First-principles data

crystal, symmetry, case, theory, remark, ionization potential (IP) [eV]
MnGeCl4, C2/m, "sheet, 2 layers", r²SCAN+rVV10, -, 6.91
monoclinic double perovskite Sr2InNbO6 (010), -, film 5.8 angstroms in thickness, HISS, -, 6.49
zinc metatitanate (ZnTiO3), Cmc21, "(010) surface plane, film 20.5 angstroms in thickness", hybrid DFT (HSE06), -, 7.08
Pb3S2Se, C2/c, "(010) surface, 19.0 Å film", sX-LDA, -, 4.73
V3PO7, -, "(11-20) film, thickness ≈ 8 Å, indices referred to the ordered cell, Mn substituted for the outermost V", PBEsol+U, -, 4.53
K2MgSnTe4, I-42m, "(100) surface, 8.6 Å film", SOGGA, -, 5.47
CdHg4SSe4, I-4m2, "(100) surface, 6.4 Å film", DFT (r2SCAN), -, 5.57
barium copper sulfide fluoride (BaCuSF), P4/nmm, "(100) surface plane, film 12.1 angstroms in thickness", DFT (PBEsol), -, 3.48
HgZn3S4 (11-20), P3m1, film 9.6 angstroms in thickness, DFT (PBEsol), -, 5.88
BaBi2O6 (010), Fddd, film 8.1 angstroms in thickness, DFT (r2SCAN), -, 6.66
Cs2Y2S3Te (11-20), P3m1, film 6.2 angstroms in thickness, HISS+SOC, -, 4.19
Hf3Ti2S5Se5, Cm, "sheet, 2L", rVV10, -, 5.67
ZrTi2Se6, C2/m, "sheet, 1-layer", HSE06+D3(BJ), -, 5.63
wurtzite cadmium(II) oxide (11-20), P63mc, film 9.1 angstroms in thickness, HSEsol, -, 6.88
Pb4O2SBr2 (010), C2/m, film 4.1 angstroms in thickness, DFT (PBEsol), -, 5.06
InGaSe2, P3m1, "sheet, 3 layers", HSE06@PBE, doubtful, 5.71
Sn3Ge2Se10, C2/m, "sheet, 1-layer", DFT (r2SCAN), -, 6.12
caesium selenide (Cs2Se), -, "(010) film, about 10 Å thick, with potassium in place of the outermost cesium", HSEsol, -, 3.76
In4AlN3P2 (11-20), R3m, film 5.5 angstroms in thickness, BEEF-vdW, -, 5.07
Mg2Cd2ZnS5 (010), Cm, film 8.0 angstroms in thickness, hybrid DFT (HSE06), -, 6.89
CuZn2P2O8 (001), P-1, film 18.4 angstroms in thickness, DFT (PBEsol), -, 7.12
K2PbSnAs2 (11-20), P3m1, film 4.2 angstroms in thickness, hybrid DFT (HSE06), -, 3.76
Zn6S5Te (100), C2, film 5.8 angstroms in thickness, vdW-DF3-opt2, -, 5.77
GaAl2N3, -, "(010) film, around 14 Å thick, {110} surface in the parent cubic setting", HSEsol, -, 6.60